Calculated properties

DFT (PBE) predicts that ScCu2InO4 (P-3m1) (-3% biaxial strain in the (0001) plane) has a CBM effective mass of 0.47 m0. DFT (PBE) gives Ag2LiScCl6 (Fm-3m) (at 3 GPa) a CBM effective mass of 0.35 m0. DFT (PBE) gives tetragonal N8SiTi5 (I-4) (-1% [100] uniaxial strain) a CBM effective mass of 1.28 m0. r2SCAN meta-GGA gives a sheet of Bi2S3 a CBM effective mass of 0.16 m0.